First-principles data

When the Sc_Ti defect (site 1 of 2) in HfO8Ti2W in Pm, monoclinic (substitution level 1/8) is calculated with DFT-r2SCAN (remark: doubtful: it includes the strain energy of another functional's geometry), the ΔE_sub is -1.55 eV.
We ran DFT (LDA) on the Cd_Na defect in F2INaO2 in Cmcm, orthorhombic (substitution level 1/4) (remark: doubtful: it includes the strain energy of another functional's geometry) and found that its ΔE_sub is 2.37 eV.